Computed values

With DFT (r2SCAN), we obtain for Cd11InHg4Zn8S24 (No. 156) a lattice constant a of 8.070 angstrom and a c lattice constant of 20.10 angstrom.
Calculations on ZrCoPt2 (No. 139) with EAM (force field) yield a mean atomic volume of 16 A^3/atom.
With HSEsol, we obtain for Hf2CrN3 (No. 71) a near-Fermi-level density of states (DOS, window half-width ≈ 0.2 eV) of 0.173 states/eV per atom, a degree of spin polarisation around E_F of -12.06 % and a highest spin magnetic moment among all atomic sites of 2.946 Bohr magnetons.
Calculations on the (1 0 0) surface plane of Mg3ZnO4 (No. 129) (6.0 Å thick film) with HISS yield an electron affinity of 2.4 eV.
Calculations on the (0 1 0) surface plane of PtNi2Ag3O6 (No. 12) (9.0 Å thick film) with hybrid DFT (HSE06) yield a total magnetic moment per atom of 0.2 μ_B/atom.
Calculations on neutral H in an interstitial position in Mo7RuN8 (No. 156) (relative to the pure elements, supercell of 32 atoms) with hybrid DFT (HSE06) (remark: doubtful: it includes the strain energy of another functional's geometry) yield an energy of formation of 1.7 eV.
With vdW-DF3-opt1, we obtain for Ge3Si7C2 (P3m1) a near-Fermi-level density of states (DOS, window half-width ≈ 0.4 eV) of 0.098 states/eV per atom.
Calculations on Ba3NF3 (No. 11) with DFT (r2SCAN) yield a computed direct band gap of 1.913 eV.
Calculations on a Zn-for-Sn substitution (site 2 of 2) in AgSn4Sb5 (No. 139) (1 of 20 replaced) with DFT (r2SCAN) (remark: doubtful: the cells may differ in a second way, such as a distortion that only some of them made, so their differences needn't come from the stated change) yield a near-Fermi-level density of states (DOS, window half-width ≈ 0.4 eV) of 0.459 states/eV per atom.
With hybrid DFT (HSE06), we obtain for Ni2GeS4 (No. 227) a formation energy of -0.2 eV atom⁻¹.
With AM05, we obtain for a neutral Al self-interstitial in ScPtAl (No. 62) (calculated in a cell of 24 atoms) a near-Fermi-level density of states (DOS, window half-width ≈ 0.4 eV) of 0.526 states/eV per atom.
Calculations on In substituting for Sn in AuCu4Sn (F-43m) (1 in 4) with hybrid DFT (HSE06) (remark: doubtful) yield a substitutional energy of -0.3 eV.